Computed values

1. rhodium (space group Fm-3m, No. 225), unsupported (110) film with a thickness of 0.67 nm, made, slab of 5 atomic layers, ordered F adlayer (9.8 atoms/nm²) on the top surface: PBEsol on rescaled r2SCAN geometries (remark: not checked against measurements) adsorption energy per F atom (against ½ F2, negative if bound, without zero-point energy) -2.60 eV